Computed values

According to PBEsol with spin-orbit coupling, CaIn2Sb2 in R-3m has a signed inversion gap at the PBEsol level (positive if normal, negative if inverted) of -0.41 eV.